Crystal, Symmetry, System, Functional, Remark, Result
Pb2SnSe3, "P-3m1, no. 164", "(11-20) face, t_film = 6.4 Å", DFT (LDA), -, vacuum work function 4.34 eV
ordered Ta0.5Nb0.5S2, "Cm, no. 8", -, PET-MAD-S 1.6 (machine-learned potential), doubtful: it includes the strain energy of another functional's geometry, formation energy per atom -1.21 eV per atom
AuGa, "Pnma, no. 62", -, PET-OMat-S (machine-learned potential), doubtful: it relaxed to a cell whose proportions differ from the given one's by over 8%, formation energy per atom -0.24 eV per atom
AlBN2, P3m1, "Mg substituting for Al, 1 in 9", DFT (r2SCAN), doubtful: it includes the strain energy of another functional's geometry, energy of substitution 3.83 eV
Lu4S5O, "C2, no. 5", "substitutional As impurity at the S site (site 3 of 3), doped with 5% arsenic", DFT (r2SCAN), -, lattice parameter a 11.43 angstrom; b lattice parameter 6.480 angstrom; lattice parameter c 6.789 angstrom; mean dopant-site bond length (CN = 4) 2.825 angstrom; volumetric strain based on volume per atom 0.710 %
HfZr2CN2, "P3m1, no. 156", "neutral Hf antisite on the Zr site (next to 6 N), periodic cell with 24 atoms", DFT (r2SCAN), -, mean density of states in a window of roughly ±0.4 eV centred on E_F 0.281 states/eV per atom
cubic GeTe, Fm-3m, "neutral Ge vacancy, 32-atom cell", DFT-PBEsol, doubtful, mean density of states in a window of roughly ±0.4 eV centred on E_F 0.290 states/eV per atom
KCaCO3F, "P-6m2, no. 187", "neutral interstitial Ca, periodic cell with 28 atoms", HSEsol, -, computed maximum bandgap in the neighbourhood of the Fermi energy 2.997 eV; computed energy separation between the highest filled and lowest empty states 2.563 eV